Calculated properties

PBEsol on rescaled r2SCAN geometries run on molybdenum [Im-3m], Mn_Mo-H_i pair, supercell of 108 sites, pair distance 2.80 Å, 2 shared host neighbours, H with 4 neighbouring Mo (remark: not checked against measurements; the functionals find different magnetic states) finished: binding energy of the complex (positive if association is favoured) = 0.059 eV
RPBE on rescaled r2SCAN geometries run on elemental ruthenium [P6_3/mmc], H_i–S_Ru defect pair, 96-atom host supercell, defects separated by 2.17 Å, no host atom adjacent to both, 3 ruthenium atoms next to the hydrogen (remark: not checked against measurements) finished: binding energy of the complex (positive if association is favoured) = 0.066 eV
PBEsol on rescaled r2SCAN geometries run on copper [Fm-3m], Ta_Cu–F_Cu defect pair, 108-site cell, d = 4.18 Å (sites 3.57 Å apart), no host neighbours in common (remark: the same calculation in r2SCAN missed its lab check on indium's pairs in Cu and Ag; the interaction reaches far, so further shells and periodic images may matter) finished: binding energy of the complex (positive if association is favoured) = -0.051 eV